{"compound": "cubic W3Au", "space_group": "#223", "system": "[111] axis strained uniaxially by +1.6%", "method": "HSE06", "energy relative to the unstrained structure [meV/atom]": -1.128, "stress along the uniaxial loading direction (positive for tension) [GPa]": -0.501}
{"compound": "tetragonal La2Y2In2O", "space_group": "#139", "method": "PBEsol", "enthalpy of formation [eV/atom]": -1.21}
{"compound": "tetragonal Ba3LaAu4", "space_group": "#123", "method": "PET-OMat-S (machine-learned potential)", "atomic volume [A^3/atom]": 31.5}
{"compound": "ZrTiCo2", "space_group": "Fm-3m", "system": "-1.6% biaxial strain in the (111) plane", "method": "PBEsol", "density of states within about 0.2 eV of the Fermi energy [states/eV per atom]": 1.234, "Fermi-surface average of vF [10⁵ m/s]": 2.971, "spin polarisation in the vicinity of the Fermi level [%]": -5.41, "largest local magnetic moment (spin contribution) [μB]": 0.387, "energy relative to the unstrained structure [meV/atom]": 3.401, "average in-plane normal stress (+ tensile, − compressive) [GPa]": -1.901}